First-principles data

DFT-r2SCAN predicts that KAgSn3 [I4mm] has a formation enthalpy of -0.16 eV per atom.

DFT-HSE06 gives Li2TaNbO6 [R3] an atomic volume of 10.5 A^3/atom.